Relaxed structures from a DFT study of interstitial O near the interface of amorphous HfO2 on amorphous InGaZn4O7

They can include metastable forms and reference structures, such as a clean host or a free molecule. Learned potentials proposed many of the starting structures, and made any amorphous part.

A periodic cell (Ga11Hf40In11O158Zn44), relaxed in r2SCAN:
264
Lattice="11 0 0 0 11 0 0 0 26.5684" pbc="T T T"
O 4.319 8.576 0.116
O 10.893 7.122 0.546
O 2.881 6.429 0.657
In 1.438 2.496 0.895
O 9.663 9.5 0.882
O 6.683 8.971 0.977
Zn 7.3 7.13 1.143
Zn 0.099 10.78 1.104
O 6.143 5.564 1.36
Zn 5.873 1.771 1.456
O 1.16 4.463 1.467
Zn 2.819 8.344 1.46
O 1.812 9.942 1.468
In 7.935 10.487 1.643
O 5.103 10.968 1.568
Zn 4.385 6.022 1.982
O 10.823 1.559 2.063
Zn 3.263 0.036 2.184
Zn 10.133 7.919 2.188
O 7.768 1.417 2.388
O 2.597 1.848 2.509
O 5.396 3.225 2.616
Zn 5.476 9.142 2.591
O 8.879 4.115 2.695
Zn 6.907 4.368 2.724
Ga 9.266 2.351 2.823
O 8.397 7.258 2.796
O 4.171 7.792 2.882
Zn 1.434 5.168 3.202
O 3.415 5.407 3.604
O 0.098 6.523 3.643
O 7.007 9.944 3.626
Zn 0.956 1.845 3.755
In 3.719 3.213 3.759
O 10.239 9.188 3.906
O 3.975 10.571 4.029
In 9.031 5.716 4.13
Zn 5.768 0.266 4.399
O 1.697 3.535 4.442
Zn 8.202 8.716 4.509
O 9.95 1.881 4.555
O 7.085 4.882 4.643
Ga 3.575 7.021 4.638
O 2.173 8.364 4.584
Ga 0.387 7.972 4.761
Zn 10.143 10.941 4.755
O 1.258 0.294 5.11
O 5.008 2.068 5.061
Ga 2.73 10.03 5.2
Zn 6.365 3.358 5.486
O 8.278 7.199 5.68
O 5.051 7.381 5.685
Zn 1.048 4.704 5.922
O 10.053 4.969 5.861
Zn 9.564 3.082 6.14
Zn 6.527 6.149 6.108
O 8.892 10.364 6.121
O 2.402 6.104 6.241
O 6.006 10.855 6.395
O 0.102 7.949 6.571
Ga 1.181 1.364 6.658
O 7.766 2.414 6.741
Zn 5.372 8.98 6.728
Zn 4.677 1.31 6.803
Ga 7.695 0.494 6.941
O 0.477 3.019 6.938
O 5.348 4.501 6.884
O 3.304 9.474 6.902
In 9.483 6.589 7.327
O 2.851 1.11 7.389
Zn 10.236 9.578 7.408
Zn 3.71 5.302 7.482
Zn 1.999 7.692 7.548
O 0.066 0.347 7.714
O 7.652 5.51 7.95
O 6.374 8.341 8.313
In 6.574 3.651 8.421
O 5.217 2.013 8.549
Ga 2.688 10.472 8.486
Zn 0.667 3.893 8.743
O 10.752 5.604 8.7
O 7.708 0.268 8.756
O 3.501 6.922 8.817
O 9.429 8.383 8.759
O 1.44 9.133 8.823
O 2.636 4.153 8.888
Zn 3.332 2.372 9.272
Zn 4.672 8.364 9.424
Ga 0.263 0.95 9.457
Zn 5.787 0.521 9.628
In 6.791 6.452 9.586
O 4.221 10.257 9.602
O 2.074 0.807 9.835
O 10.699 2.616 9.834
In 7.74 9.335 9.802
O 5.374 4.905 10.022
Zn 8.282 1.375 10.421
O 7.376 3.131 10.378
In 3.327 5.547 10.432
Ga 10.342 5.958 10.434
In 10.981 8.966 10.359
O 10.13 10.889 10.381
O 6.114 7.995 10.808
O 8.491 6.151 10.852
O 4.074 2.108 11.136
O 0.608 7.132 11.077
O 6.941 10.985 11.119
Zn 5.607 3.38 11.395
O 8.969 8.87 11.493
In 3.389 0.023 11.565
Zn 8.486 4.274 11.558
O 10.486 4.581 11.659
Zn 10.788 2.649 11.821
O 1.665 9.835 11.93
O 2.349 4.644 12.053
O 3.777 6.924 12.05
Zn 2.152 8.005 12.193
Zn 9.386 10.678 12.22
O 9.074 1.647 12.268
Zn 2.684 2.712 12.41
Ga 5.264 7.919 12.512
O 4.785 9.696 12.535
Zn 8.422 7.377 12.578
O 1.03 1.844 13.02
Zn 0.656 5.482 12.997
Zn 6.405 10.801 12.988
O 5.228 4.055 13.183
O 6.628 7.073 13.426
O 8.254 4.149 13.462
O 3.809 0.805 13.617
Zn 3.559 5.099 13.607
O 10.263 9.928 13.746
Zn 1.071 10.882 13.709
O 6.538 1.635 13.789
O 1.476 7.138 13.763
Ga 8.255 2.328 13.865
Zn 6.594 5.12 13.97
O 9.616 6.688 13.96
O 3.003 3.187 14.332
O 7.256 9.619 14.328
O 0.05 4.328 14.492
Zn 10.865 8.108 14.454
Zn 4.021 10.065 14.46
Hf 4.827 2.263 14.726
O 4.569 8.209 14.812
O 2.134 9.584 14.904
O 9.277 1.355 15.059
Hf 1.167 2.76 15.15
Hf 8.95 10.22 15.303
Hf 9.421 5.206 15.363
O 3.254 5.726 15.421
O 1.077 0.83 15.547
Hf 2.533 7.594 15.502
O 7.388 5.955 15.604
Hf 6.579 7.904 15.55
O 8.173 3.646 15.936
O 5.278 3.87 16.04
O 4.921 0.941 16.246
O 8.529 8.333 16.218
O 10.681 9.549 16.217
O 0.694 7.26 16.276
O 7.54 0.432 16.63
O 10.791 3.071 16.84
O 2.274 3.284 16.787
Hf 1.477 10.348 16.894
O 5.438 6.593 17.013
Hf 9.048 2.137 17.069
O 5.931 9.164 17.073
Hf 3.618 4.716 17.17
O 2.887 8.824 17.228
O 8.822 10.991 17.237
Hf 6.731 4.816 17.267
O 9.664 5.813 17.322
Hf 10.219 7.936 17.521
Hf 5.809 0.15 17.821
O 2.005 0.839 18.097
Hf 4.535 8.004 18.16
O 3.074 6.333 18.349
O 7.999 3.467 18.366
Hf 1.058 2.477 18.469
O 5.122 4.283 18.534
O 0.283 9.615 18.561
O 10.192 1.454 18.661
O 7.523 6.111 18.86
O 8.844 8.726 18.997
O 4.659 9.961 18.996
O 2.517 3.903 19.144
O 7.437 0.544 19.166
O 5.105 1.577 19.294
Hf 9.15 4.985 19.323
O 0.417 7.126 19.295
Hf 9.319 10.765 19.564
O 0.054 4.412 19.927
O 5.572 7.568 19.86
Hf 1.802 5.749 19.982
Hf 4.254 3.294 20.111
Hf 7.654 7.718 20.258
Hf 1.023 8.864 20.323
O 0.889 2.002 20.516
Hf 4.342 0.012 20.636
O 2.401 10.38 20.582
Hf 7.244 2.02 20.688
O 8.633 3.685 20.778
O 2.644 7.619 20.791
O 9.021 6.399 20.943
O 9.057 1.208 21.05
O 10.851 10.41 21.026
O 5.911 3.558 21.179
O 3.49 5.066 21.221
O 3.435 1.724 21.321
O 8.302 9.614 21.323
O 6.133 0.511 21.536
Hf 10.31 2.809 21.494
Hf 4.632 7.379 21.674
Hf 1.645 0.755 21.904
O 4.668 9.451 21.944
O 10.927 8.101 22.06
O 1.161 5.889 22.231
O 6.7 7.98 22.172
O 5.68 5.919 22.675
Hf 9.971 6.159 22.745
O 7.446 2.387 22.826
Hf 9.852 9.928 22.79
Hf 6.564 9.993 22.755
O 10.839 1.171 22.937
O 1.53 3.186 22.885
O 10.186 4.11 23.047
O 1.659 9.766 23.045
Hf 6.371 4.091 23.135
Hf 2.74 4.652 23.084
O 3.526 7.256 23.381
Hf 1.542 7.74 23.368
O 8.122 5.447 23.577
O 4.444 3.518 23.681
O 8.91 8.035 23.663
O 8.224 10.781 23.7
O 2.31 1.023 23.886
Hf 7.001 7.094 24.132
O 5.631 0.585 24.343
Hf 0.47 2.411 24.548
O 10.981 6.771 24.527
O 6.043 8.902 24.545
Hf 7.645 1.465 24.713
O 10.701 9.703 24.717
O 2.37 5.637 24.824
Hf 3.991 1.888 24.925
Zn 9.062 4.08 24.853
O 9.478 2.084 25.044
O 7.107 3.537 25.099
Hf 1.784 10.405 25.054
O 5.537 6.075 25.279
O 2.084 8.383 25.252
Hf 3.821 7.103 25.481
O 2.295 2.939 25.62
O 10.888 4.128 25.664
Hf 9.823 8.134 25.658
O 3.577 0.03 25.856
O 8.114 7.131 25.927
O 0.738 0.875 26.088
Hf 5.475 10.177 26.129
O 7.189 0.409 26.419
Zn 5.85 4.388 26.367
Hf 1.013 5.626 26.384
O 4.988 2.625 26.465

A periodic cell (Ga11Hf40In11O158Zn44, charge -2), relaxed in r2SCAN:
264
Lattice="11 0 0 0 11 0 0 0 26.5684" pbc="T T T"
O 4.338 8.571 0.142
O 10.927 7.123 0.509
O 2.894 6.455 0.677
O 9.689 9.488 0.844
In 1.427 2.469 0.868
O 6.713 8.951 0.963
Zn 7.322 7.102 1.108
Zn 0.135 10.759 1.052
Zn 5.894 1.748 1.441
O 6.151 5.543 1.356
O 1.177 4.448 1.452
Zn 2.829 8.345 1.471
O 1.81 9.925 1.563
In 7.964 10.47 1.617
O 5.111 10.947 1.561
O 10.824 1.546 2.048
Zn 4.4 6.031 1.983
Zn 10.138 7.909 2.149
Zn 3.278 0.036 2.192
O 7.787 1.4 2.363
O 2.592 1.847 2.504
O 5.402 3.19 2.623
Zn 5.5 9.129 2.557
O 8.871 4.104 2.712
Zn 6.896 4.353 2.733
Ga 9.273 2.34 2.816
O 8.412 7.243 2.773
O 4.195 7.791 2.907
Zn 1.437 5.161 3.188
O 3.42 5.404 3.605
O 0.099 6.518 3.638
O 7.011 9.946 3.617
Zn 0.958 1.836 3.745
In 3.717 3.204 3.755
O 10.224 9.185 3.908
In 9.014 5.723 4.134
O 3.959 10.59 4.051
Zn 5.759 0.243 4.413
O 1.688 3.535 4.438
Zn 8.203 8.738 4.529
O 9.949 1.877 4.551
Ga 3.572 7.02 4.649
O 2.164 8.363 4.593
O 7.063 4.886 4.653
Ga 0.375 7.968 4.759
Zn 10.135 10.936 4.77
O 1.238 0.296 5.125
O 4.998 2.067 5.074
Ga 2.713 10.033 5.211
Zn 6.352 3.36 5.51
O 8.254 7.205 5.679
O 5.028 7.382 5.724
Zn 1.03 4.713 5.917
O 10.027 4.978 5.866
Zn 9.548 3.084 6.139
Zn 6.504 6.149 6.134
O 8.875 10.361 6.131
O 2.383 6.11 6.247
O 5.988 10.846 6.405
O 0.076 7.951 6.569
Ga 1.155 1.374 6.67
O 7.755 2.413 6.74
Zn 4.661 1.307 6.815
Zn 5.33 8.976 6.792
O 0.462 3.037 6.937
O 5.311 4.503 6.895
O 3.273 9.481 6.919
Ga 7.676 0.492 6.962
In 9.44 6.611 7.347
O 2.827 1.117 7.393
Zn 10.236 9.586 7.443
Zn 3.683 5.327 7.516
Zn 1.972 7.707 7.565
O 0.007 0.388 7.719
O 7.591 5.555 7.975
O 6.32 8.357 8.376
In 6.523 3.683 8.456
Ga 2.65 10.487 8.505
O 5.192 2.019 8.554
O 10.698 5.613 8.71
O 7.667 0.276 8.773
Zn 0.633 3.912 8.753
O 3.455 6.951 8.843
O 9.389 8.4 8.774
O 1.363 9.171 8.801
O 2.597 4.183 8.901
Zn 3.295 2.397 9.278
Ga 0.212 0.973 9.476
Zn 4.631 8.373 9.543
O 4.175 10.273 9.623
Zn 5.749 0.542 9.671
In 6.737 6.484 9.65
O 2.026 0.824 9.833
O 10.657 2.645 9.839
In 7.702 9.347 9.857
O 5.32 4.928 10.035
Zn 8.243 1.391 10.441
O 7.329 3.156 10.395
Ga 10.297 5.974 10.448
In 10.95 9.005 10.404
O 10.073 10.923 10.406
In 3.275 5.577 10.474
O 8.45 6.151 10.875
O 6.071 8.022 10.898
O 4.027 2.153 11.112
O 0.576 7.144 11.066
O 6.921 10.992 11.144
Zn 5.558 3.385 11.423
O 8.969 8.881 11.525
In 3.349 0.038 11.585
Zn 8.445 4.273 11.617
O 10.44 4.602 11.675
Zn 10.724 2.668 11.843
O 1.592 9.845 11.902
O 3.719 7.012 12.033
O 2.306 4.666 12.089
Zn 2.085 8.028 12.239
O 9 1.694 12.275
Zn 9.323 10.718 12.287
Zn 2.637 2.698 12.462
Zn 8.393 7.388 12.601
O 4.78 9.795 12.572
Ga 5.17 7.986 12.691
O 0.961 1.861 13.016
Zn 0.582 5.507 13.04
Zn 6.438 10.79 13.055
O 5.166 4.077 13.199
O 6.63 7.073 13.424
O 3.676 0.905 13.526
O 8.197 4.134 13.517
Zn 3.49 5.075 13.651
Zn 1.029 10.881 13.7
O 6.451 1.666 13.756
O 1.349 7.188 13.801
O 10.18 10.038 13.818
Ga 8.193 2.302 13.934
Zn 6.545 5.138 13.977
O 9.575 6.665 13.996
O 2.911 3.218 14.395
Zn 10.716 8.185 14.386
O 7.344 9.653 14.386
O 10.984 4.315 14.484
Zn 4.043 10.202 14.599
Hf 4.729 2.263 14.712
O 4.632 8.241 14.694
O 2.181 9.601 14.863
O 9.34 1.43 15.053
Hf 1.036 2.737 15.196
Hf 9.359 5.131 15.396
O 3.302 5.801 15.415
O 1.071 0.794 15.498
Hf 2.471 7.627 15.505
Hf 6.663 7.938 15.516
O 7.378 5.942 15.608
Hf 8.982 10.35 15.562
O 8.093 3.618 16.027
O 4.62 0.755 16.087
O 5.196 3.813 16.073
O 10.8 9.293 16.08
O 8.54 8.359 16.323
O 7.406 0.651 16.417
O 0.853 7.052 16.472
O 10.682 2.963 16.843
O 2.12 3.432 16.806
Hf 1.44 10.373 16.882
O 5.455 6.62 17
O 5.938 9.2 16.964
Hf 8.877 2.022 17.201
Hf 3.558 4.777 17.174
O 2.932 8.88 17.184
Hf 6.68 4.807 17.27
O 9.652 5.747 17.337
O 9.68 0.091 17.396
Hf 10.313 7.839 17.521
Hf 5.876 0.186 17.577
O 1.787 0.916 18.09
Hf 4.567 8.037 18.119
O 3.115 6.386 18.405
Hf 0.959 2.623 18.495
O 7.807 3.441 18.461
O 5.074 4.33 18.526
O 0.405 9.491 18.511
O 7.541 6.098 18.861
O 4.792 9.973 18.914
O 7.576 0.594 18.98
O 8.931 8.711 19.017
O 10.02 1.935 19.055
O 5.193 1.591 19.211
O 2.532 3.926 19.163
Hf 9.107 4.898 19.326
O 0.451 7.093 19.351
Hf 9.42 10.779 19.429
O 5.609 7.579 19.837
O 0.061 4.43 19.862
Hf 1.822 5.74 20.016
Hf 4.283 3.271 20.072
Hf 7.71 7.699 20.239
Hf 1.075 8.848 20.303
O 2.478 10.367 20.487
Hf 4.433 10.975 20.541
Hf 7.264 1.99 20.556
O 1.01 2.053 20.56
O 8.59 3.648 20.834
O 9.047 6.341 20.94
O 2.649 7.623 20.885
O 10.912 10.42 20.95
O 8.984 1.042 21.132
O 5.923 3.492 21.159
O 3.592 5.113 21.195
O 3.53 1.678 21.279
O 8.32 9.537 21.327
O 6.217 0.444 21.433
Hf 10.261 2.626 21.366
Hf 4.685 7.325 21.638
Hf 1.747 0.725 21.837
O 4.705 9.423 21.899
O 10.948 8.098 22.031
O 1.211 5.864 22.22
O 6.719 7.938 22.165
O 5.743 5.868 22.676
Hf 10.063 6.057 22.694
Hf 9.851 9.929 22.694
Hf 6.586 9.962 22.722
O 7.452 2.303 22.816
O 10.936 1.161 22.877
O 1.751 3.258 22.978
O 10.29 3.985 22.958
O 1.744 9.754 22.961
Hf 6.475 4.032 23.089
Hf 2.933 4.722 23.102
Hf 1.595 7.743 23.285
O 3.566 7.147 23.361
O 8.211 5.389 23.567
O 8.938 7.995 23.643
O 4.557 3.505 23.702
O 8.248 10.717 23.709
O 2.372 1.009 23.834
Hf 7.052 7.054 24.101
O 5.658 0.538 24.314
Hf 0.549 2.451 24.45
O 0.044 6.746 24.481
O 6.042 8.846 24.533
O 10.758 9.672 24.633
Hf 7.696 1.43 24.68
Zn 9.118 4.031 24.818
Hf 4.027 1.873 24.904
O 2.462 5.59 24.889
O 9.534 2.056 24.974
Hf 1.809 10.404 24.969
O 7.16 3.509 25.088
O 2.154 8.388 25.177
O 5.573 6.076 25.291
Hf 3.858 7.107 25.478
O 2.343 2.88 25.637
O 10.935 4.117 25.632
Hf 9.865 8.113 25.58
O 3.599 0.003 25.827
O 8.157 7.108 25.91
O 0.771 0.842 26.049
Hf 5.496 10.154 26.098
Zn 5.883 4.371 26.327
O 7.201 0.389 26.404
Hf 1.05 5.617 26.371
O 5.034 2.599 26.451

A periodic cell (Ga11Hf40In11O158Zn44), relaxed in r2SCAN:
264
Lattice="11 0 0 0 11 0 0 0 26.5684" pbc="T T T"
O 4.423 8.62 0.14
O 10.965 7.127 0.56
O 2.974 6.482 0.677
In 1.472 2.539 0.853
O 6.794 8.977 0.924
O 9.732 9.505 0.884
Zn 7.356 7.114 1.113
Zn 0.154 10.807 1.058
O 6.188 5.556 1.321
Zn 5.907 1.807 1.448
Zn 2.884 8.378 1.447
O 1.899 9.99 1.367
O 1.298 4.498 1.491
O 5.192 10.987 1.527
In 8.003 10.522 1.598
O 10.857 1.587 2.034
Zn 4.439 6.014 1.988
Zn 3.338 0.075 2.131
Zn 10.166 7.928 2.184
O 7.801 1.455 2.313
O 2.624 1.866 2.481
Zn 5.551 9.147 2.505
O 5.387 3.26 2.586
O 8.896 4.135 2.687
Zn 6.921 4.373 2.71
Ga 9.299 2.372 2.788
O 8.425 7.266 2.791
O 4.246 7.812 2.88
Zn 1.469 5.189 3.239
O 3.452 5.431 3.624
O 7.049 9.969 3.588
Zn 0.985 1.849 3.724
O 0.108 6.519 3.659
In 3.729 3.222 3.752
O 10.261 9.189 3.912
O 3.975 10.593 3.996
In 9.036 5.722 4.131
Zn 5.776 0.239 4.383
O 9.952 1.885 4.526
O 1.714 3.534 4.454
Zn 8.209 8.708 4.472
O 7.082 4.886 4.636
Ga 3.621 7.062 4.606
O 2.187 8.365 4.566
Zn 10.137 10.949 4.734
Ga 0.4 7.966 4.774
O 5.023 2.065 5.038
O 1.263 0.309 5.095
Ga 2.734 10.044 5.168
Zn 6.363 3.365 5.488
O 8.263 7.208 5.677
O 5.045 7.391 5.721
Zn 1.034 4.696 5.935
O 10.036 4.967 5.867
Zn 9.549 3.076 6.116
Zn 6.516 6.146 6.11
O 8.884 10.389 6.108
O 2.365 6.103 6.271
O 5.997 10.851 6.385
Ga 1.169 1.361 6.649
O 0.079 7.945 6.577
O 7.758 2.423 6.738
Zn 4.662 1.312 6.774
Zn 5.357 8.991 6.76
Ga 7.681 0.505 6.938
O 0.445 3.005 6.938
O 5.33 4.502 6.883
O 3.29 9.505 6.882
In 9.45 6.582 7.329
O 2.839 1.14 7.402
Zn 10.19 9.568 7.384
Zn 3.691 5.302 7.483
Zn 1.979 7.663 7.554
O 0.085 0.307 7.708
O 7.606 5.535 7.975
In 6.553 3.662 8.435
O 6.339 8.354 8.362
O 5.211 2.019 8.515
Ga 2.652 10.467 8.465
O 7.697 0.27 8.75
Zn 0.622 3.883 8.744
O 10.68 5.58 8.72
O 3.488 6.907 8.843
O 9.399 8.385 8.765
O 1.45 9.091 8.834
O 2.588 4.157 8.883
Zn 3.297 2.37 9.225
Ga 0.217 0.924 9.451
Zn 4.622 8.368 9.468
Zn 5.74 0.529 9.604
In 6.713 6.47 9.614
O 4.18 10.26 9.594
O 2.024 0.779 9.829
O 10.659 2.592 9.833
In 7.713 9.34 9.823
O 5.329 4.898 10.038
In 10.957 8.938 10.328
Zn 8.24 1.36 10.421
O 7.333 3.123 10.415
In 3.277 5.521 10.449
Ga 10.252 5.933 10.447
O 10.09 10.857 10.382
O 8.407 6.138 10.88
O 6.038 8.005 10.872
O 4.021 2.126 11.065
O 0.529 7.096 11.091
O 6.88 10.973 11.085
Zn 5.536 3.361 11.393
In 3.307 0.005 11.529
O 8.935 8.848 11.531
Zn 8.397 4.278 11.624
O 10.388 4.552 11.673
Zn 10.739 2.634 11.81
O 1.56 9.81 11.919
O 2.279 4.607 12.067
O 3.689 6.911 12.082
Zn 2.064 7.984 12.189
Zn 9.42 10.62 12.249
O 9.042 1.579 12.266
Zn 2.662 2.667 12.435
Zn 8.296 7.359 12.59
Ga 5.15 7.946 12.584
O 4.673 9.739 12.588
Zn 6.337 10.779 12.929
O 0.955 1.839 13.043
Zn 0.583 5.462 12.989
O 5.115 4.027 13.199
O 6.516 7.001 13.433
O 3.662 0.944 13.468
O 8.162 4.084 13.543
Zn 3.443 5.108 13.64
O 6.455 1.619 13.737
Zn 1.033 10.91 13.704
Ga 8.192 2.249 13.82
O 1.374 7.136 13.782
O 9.505 6.61 13.948
O 10.21 9.947 13.888
Zn 6.482 5.061 14.032
O 7.13 9.559 14.244
Zn 10.701 8.074 14.308
O 2.89 3.22 14.405
O 10.975 4.314 14.477
Zn 4.056 10.274 14.595
Hf 4.739 2.262 14.683
O 4.487 8.2 14.718
O 2.169 9.741 14.881
O 9.254 1.465 15.096
Hf 1.073 2.748 15.132
Hf 8.709 10.317 15.31
Hf 9.304 5.113 15.374
Hf 2.562 7.726 15.411
O 3.071 5.767 15.465
Hf 6.49 7.821 15.517
O 0.944 0.86 15.63
O 7.297 5.897 15.643
O 4.715 0.699 16.023
O 5.104 3.788 16.054
O 8.438 8.364 16.096
O 8.025 3.668 16.151
O 0.593 8.053 16.155
O 7.436 0.468 16.426
O 10.124 10.102 16.709
O 10.416 3.343 16.789
Hf 1.253 10.247 16.828
O 2.057 3.221 16.871
O 5.352 6.557 17.008
O 5.851 9.101 16.986
Hf 8.662 1.962 17.148
Hf 3.46 4.664 17.148
O 9.763 6.031 17.14
O 2.872 8.741 17.196
Hf 6.632 4.722 17.389
Hf 10.015 8.063 17.431
Hf 5.811 0.075 17.632
O 2.01 0.575 18.093
O 10.696 3.809 18.152
Hf 4.461 7.926 18.188
O 10.182 1.219 18.345
O 7.331 2.932 18.353
O 2.993 6.231 18.38
Hf 1.072 2.211 18.544
O 4.946 4.287 18.538
O 0.275 9.405 18.654
O 7.686 5.88 18.797
O 7.59 0.382 18.879
O 8.718 8.691 18.911
O 4.737 9.884 18.957
O 5.118 1.503 19.191
O 2.384 3.775 19.292
Hf 9.582 5.271 19.275
O 0.286 6.849 19.365
Hf 9.418 10.632 19.534
O 5.629 7.448 19.84
Hf 4.244 3.236 20.119
Hf 1.873 5.656 20.121
Hf 7.277 2.018 20.295
O 8.746 3.658 20.337
Hf 7.652 7.713 20.302
Hf 1.074 8.765 20.366
O 0.705 1.974 20.534
O 2.419 10.301 20.584
Hf 4.382 10.969 20.554
O 2.752 7.571 20.671
O 9.031 1.132 20.835
O 10.99 4.682 20.762
O 9.012 6.449 20.974
O 5.968 3.429 21.115
O 10.909 10.346 21.058
O 3.387 1.658 21.216
O 3.621 5.024 21.227
O 8.379 9.542 21.265
O 6.222 0.511 21.373
Hf 10.081 2.751 21.561
Hf 4.705 7.376 21.683
Hf 1.631 0.697 21.884
O 4.73 9.457 21.898
O 0.002 7.999 22.074
O 6.729 8.01 22.166
O 1.436 5.934 22.353
Hf 10.254 5.911 22.526
O 5.802 5.895 22.644
O 7.914 2.556 22.66
Hf 6.615 10.065 22.709
Hf 9.912 9.875 22.845
O 10.87 1.155 22.949
O 1.77 3.243 22.954
Hf 6.587 4.073 22.987
O 1.685 9.742 23.055
O 10.342 3.945 23.211
Hf 2.981 4.673 23.167
O 3.613 7.295 23.393
O 8.317 5.489 23.466
Hf 1.588 7.728 23.466
O 4.663 3.486 23.635
O 8.312 10.89 23.558
O 2.37 1.002 23.836
O 8.881 8.255 23.768
Hf 7.136 7.091 24.095
O 5.761 0.606 24.21
Hf 0.577 2.463 24.494
O 10.994 6.728 24.488
O 6.098 8.902 24.511
Hf 7.792 1.508 24.657
O 10.796 9.694 24.751
Hf 4.092 1.893 24.862
Zn 9.176 4.132 24.91
O 2.496 5.67 24.883
O 7.216 3.573 24.982
O 9.579 2.095 25.113
Hf 1.87 10.428 25.07
O 5.631 6.114 25.257
O 2.161 8.396 25.308
Hf 3.94 7.154 25.494
O 2.434 2.924 25.6
Hf 9.877 8.113 25.648
O 3.713 0.033 25.77
O 0.022 4.108 25.752
O 8.206 7.031 25.916
O 0.834 0.904 26.072
Hf 5.598 10.183 26.065
O 7.322 0.384 26.311
Zn 5.939 4.403 26.273
O 5.145 2.604 26.384
Hf 1.116 5.659 26.416
